When VLi2Br2Cl2 (Cmmm) is calculated with r²SCAN, the calculated band-gap energy is 2.58 eV.
We ran HSE on Hf2I3Br (P21/m) and found that its calculated band-gap energy is 0.89 eV.
We ran r²SCAN+rVV10 on Sc2BaF8 (Cmmm) and found that its calculated band-gap energy is 6.74 eV.
When calcium bromide (CaBr2) (R-3m) is calculated with HSE, the calculated band-gap energy is 5.73 eV.
When GaGeI5 (P-1) is calculated with r²SCAN+D4, the calculated band-gap energy is 2.04 eV.
We ran r²SCAN on SnMgK2 (Cmcm) (non-spin-polarized) and found that its calculated band-gap energy is 0.37 eV.
When CuRb2F4 (I4/mmm) is calculated with r²SCAN, the calculated band-gap energy is 0.56 eV.
We ran HSE on Fe2SeS3 (P2_1) and found that its calculated band-gap energy is 1.87 eV.